Simulation summary

Calculations on the nearest metal to an H on metal at interstitial H (charge -1) in amorphous In-Zn oxide (In:Zn = 5:1) with HSE06 on r2SCAN geometries (remark: such values missed their lab check, which had only other elements; a learned potential made the glass; some sites include a lasting rearrangement of the glass; most sites probably have a lower form) yield a mean abs(C_Q) of ¹¹⁵In over 7 sites where the atom is In of 169 MHz, a minimum magnitude of the ¹¹⁵In quadrupolar coupling constant C_Q over 7 In sites of 82 MHz, a maximum magnitude of the ¹¹⁵In quadrupolar coupling constant C_Q over 7 In sites of 228 MHz, a 1σ spread in the magnitude of C_Q(¹¹⁵In) across 7 In sites of 52 MHz, a size of the quadrupole coupling C_Q of ¹¹⁵In (mean over the 3 sites where it's bonded to 4 O and 1 H) of 161 MHz and a size of the quadrupole coupling C_Q of ¹¹⁵In (mean over the 4 sites where it's bonded to 5 O and 1 H) of 175 MHz.
With LAK on r2SCAN geometries, we obtain for the metal atom (of those within 4 Å) whose 1s level changes most at interstitial H (charge +1) in a-InGaZnO4 obtained at a quenching rate of 3 K ps⁻¹ (remark: such values missed their lab check, which had only other elements; a learned potential made the glass; some sites include a lasting rearrangement of the glass) a mean abs(C_Q) of ¹¹⁵In over 15 sites where the atom is In of 245 MHz, a minimum magnitude of the ¹¹⁵In quadrupolar coupling constant C_Q over 15 In sites of 138 MHz, a maximum magnitude of the ¹¹⁵In quadrupolar coupling constant C_Q over 15 In sites of 355 MHz, a 1σ spread in the magnitude of C_Q(¹¹⁵In) across 15 In sites of 62 MHz, a site-averaged magnitude of C_Q for ¹¹⁵In coordinated to 5 O (7 sites) of 270 MHz and a site-averaged magnitude of C_Q for ¹¹⁵In coordinated to 6 O (8 sites) of 222 MHz.
Calculations on the nearest metal to an H on metal at interstitial H (charge -1) in In-Ga-Zn oxide (amorphous, 4:1:1 metal atomic ratio) with HSE06 on r2SCAN geometries (remark: such values missed their lab check, which had only other elements; a learned potential made the glass; some sites aren't minima in HSE06; some sites include a lasting rearrangement of the glass; most sites probably have a lower form) yield a mean abs(C_Q) of ¹¹⁵In over 11 sites where the atom is In of 271 MHz, a minimum magnitude of the ¹¹⁵In quadrupolar coupling constant C_Q over 11 In sites of 176 MHz, a maximum magnitude of the ¹¹⁵In quadrupolar coupling constant C_Q over 11 In sites of 397 MHz, a 1σ spread in the magnitude of C_Q(¹¹⁵In) across 11 In sites of 66 MHz, a size of the quadrupole coupling C_Q of ¹¹⁵In (mean over the 5 sites where it's bonded to 4 O and 1 H) of 248 MHz and a size of the quadrupole coupling C_Q of ¹¹⁵In (mean over the 6 sites where it's bonded to 5 O and 1 H) of 291 MHz.
Calculations on a metal with a share of the trapped electrons at interstitial H (charge -1; with two electrons trapped on metals) in In-Ga-Zn oxide (amorphous, 3:1:2 metal atomic ratio) with LAK on r2SCAN geometries (remark: such values missed their lab check, which had only other elements; a learned potential made the glass; most sites may ionize in a larger cell; some sites aren't minima in HSE06; some sites include a lasting rearrangement of the glass; most sites are probably less stable than at charge +1) yield a mean abs(C_Q) of ¹¹⁵In over 28 sites where the atom is In of 275 MHz, a minimum magnitude of the ¹¹⁵In quadrupolar coupling constant C_Q over 28 In sites of 94 MHz, a maximum magnitude of the ¹¹⁵In quadrupolar coupling constant C_Q over 28 In sites of 427 MHz, a 1σ spread in the magnitude of C_Q(¹¹⁵In) across 28 In sites of 87 MHz, a site-averaged magnitude of C_Q for ¹¹⁵In coordinated to 3 O (10 sites) of 342 MHz and a site-averaged magnitude of C_Q for ¹¹⁵In coordinated to 4 O (12 sites) of 273 MHz.